r2SCAN+rVV10 gives C18H14I2N2O2 in No. 2 a shortest H–O bond length of 1.01 Å, a shortest C–H bond length of 1.08 Å, a shortest C–O bond length of 1.33 Å, a shortest C–N bond length of 1.34 Å, a shortest C–C bond length of 1.35 Å and a shortest C–I bond length of 2.10 Å.
r2SCAN+U gives RbCu4F8 (rubidium copper fluoride) in No. 12 a shortest Cu–F bond length of 1.92 Å and a shortest Rb–F bond length of 2.86 Å.
r²SCAN predicts that BaPd2Cu3 in P6/mmm has a shortest Pd–Cu bond length of 2.61 Å and a shortest Ba–Pd bond length of 3.12 Å.
r²SCAN predicts that TaFe2Pt9 intermetallic in No. 123 has a shortest Fe–Pt bond length of 2.70 Å, a shortest Pt–Pt bond length of 2.76 Å and a shortest Ta–Pt bond length of 2.77 Å.
r²SCAN gives Sc4RhPt5 intermetallic in No. 12 a shortest Sc–Pt bond length of 2.68 Å and a shortest Sc–Rh bond length of 2.71 Å.
r²SCAN gives HfNiIr intermetallic in No. 63 a shortest Hf–Ni bond length of 2.59 Å and a shortest Ni–Ir bond length of 2.70 Å.
r²SCAN predicts that Y2Mg3Ag2 in C2/m has a shortest Mg–Ag bond length of 2.77 Å and a shortest Y–Ag bond length of 3.04 Å.
r²SCAN predicts that AgRhO3 (silver rhodium oxide) in No. 51 has a shortest Rh–O bond length of 1.92 Å and a shortest Ag–O bond length of 2.14 Å.
r²SCAN gives YMg4Ni in Pmma a shortest Mg–Ni bond length of 2.60 Å and a shortest Y–Ni bond length of 2.75 Å.
r²SCAN predicts that CaNb6Sn6 intermetallic in No. 191 has a shortest Nb–Nb bond length of 2.89 Å, a shortest Nb–Sn bond length of 2.94 Å and a shortest Ca–Sn bond length of 2.99 Å.
r²SCAN predicts that La2Ni3 intermetallic in No. 63 has a shortest Ni–Ni bond length of 2.34 Å and a shortest La–Ni bond length of 2.89 Å.
r²SCAN gives Sc6GeAs2S3 in No. 12 a shortest Sc–Ge bond length of 2.66 Å, a shortest Sc–S bond length of 2.67 Å and a shortest Sc–As bond length of 2.68 Å.
r2SCAN+rVV10 gives Cs2RbP2 (cesium rubidium phosphide) in No. 15 a shortest P–P bond length of 2.15 Å, a shortest Rb–P bond length of 3.49 Å and a shortest Cs–P bond length of 3.57 Å.
r2SCAN+rVV10 predicts that GdDyBr6 (gadolinium dysprosium bromide) in No. 5 has a shortest Dy–Br bond length of 2.79 Å and a shortest Gd–Br bond length of 2.82 Å.
r²SCAN gives Os4Al13 intermetallic in No. 12 a shortest Os–Al bond length of 2.46 Å and a shortest Al–Al bond length of 2.58 Å.
r²SCAN predicts that niobium(III) nitride in No. 109 has a shortest Nb–N bond length of 2.22 Å.
r2SCAN+U gives BaMn2Ru4O11 (barium manganese ruthenium oxide) in No. 15 a shortest Mn–O bond length of 1.94 Å, a shortest Ru–O bond length of 1.96 Å and a shortest Ba–O bond length of 2.83 Å.
r²SCAN gives V2WB6 (vanadium tungsten boride) in No. 191 a shortest B–B bond length of 1.70 Å, a shortest V–B bond length of 2.32 Å and a shortest W–B bond length of 2.34 Å.
r²SCAN predicts that ThZnGe2 in I4/mmm has a shortest Zn–Ge bond length of 2.60 Å, a shortest Ge–Ge bond length of 2.87 Å and a shortest Th–Ge bond length of 3.08 Å.
r²SCAN predicts that Ba2Mg4GaSn3 intermetallic in No. 115 has a shortest Mg–Sn bond length of 2.86 Å, a shortest Mg–Ga bond length of 2.88 Å and a shortest Ba–Sn bond length of 3.70 Å.
r2SCAN+rVV10 gives Sb3SeI4Cl3 in No. 156 a shortest Sb–Cl bond length of 2.69 Å, a shortest Sb–Se bond length of 2.76 Å and a shortest Sb–I bond length of 3.03 Å.
r²SCAN predicts that YPt9In2 intermetallic in No. 123 has a shortest Pt–In bond length of 2.83 Å, a shortest Pt–Pt bond length of 2.83 Å and a shortest Y–Pt bond length of 2.86 Å.
r²SCAN predicts that PtCu2Sn4 intermetallic in No. 166 has a shortest Pt–Cu bond length of 2.63 Å, a shortest Cu–Sn bond length of 2.66 Å and a shortest Pt–Sn bond length of 2.76 Å.
r2SCAN+U gives NiSeO2 in P1 a shortest Se–O bond length of 1.69 Å and a shortest Ni–O bond length of 1.93 Å.